DFT results

HSE06 gives orthorhombic ordered Ba₀.₂₅Sr₀.₇₅O (space group Cmmm) a calculated energy gap of 4.16 eV.
HSE06 gives monoclinic TlRb₂Cs₃Cl₆ (space group C2/m) a calculated energy gap of 5.07 eV.
HSE06 gives Rb2LiUS4 (space group P2/m) a calculated energy gap of 2.34 eV.
HSE06 predicts that hexagonal AcHTe (space group P6̄m2) has a calculated energy gap of 2.76 eV.
HSE06 gives C11H10N2O2 (space group P21) a calculated energy gap of 4.38 eV.
HSE06 gives tetragonal Ag₆BaSe₄ (space group I4/mmm) a calculated energy gap of 0.21 eV.
r2SCAN predicts that RuSbAs (space group Pmn21) has a calculated energy gap of 0.18 eV.
HSE06 predicts that cubic PuRa₂NaO₆ (space group Fm3̄m) has a calculated energy gap of 3.44 eV.
HSE06 gives orthorhombic AuBa₂TeSe₅ (space group Cmc2₁) a calculated energy gap of 0.00 eV.
HSE06 predicts that monoclinic CsNdSe₂O₆ (space group C2/c) (remark: 4f levels left out) has a calculated energy gap of 5.44 eV.
HSE06 predicts that monoclinic VInTe₃ (space group P2₁/m) has a calculated energy gap of 0.72 eV.
HSE06 predicts that monoclinic GaFe₂LaCa₂O₈ (space group Pm) has a calculated energy gap of 3.47 eV.
HSE06 gives monoclinic VSrNaS₄ (space group P2₁/m) a calculated energy gap of 2.12 eV.
HSE06 gives Hg2Mo2O7 (space group P2/c) a calculated energy gap of 3.17 eV.
r2SCAN gives Sr2Cu3P4 (space group Ibam) a calculated energy gap of 0.00 eV.
HSE06 gives monoclinic CeTl₃Br₂Cl₆ (space group P2/m) a calculated energy gap of 1.02 eV.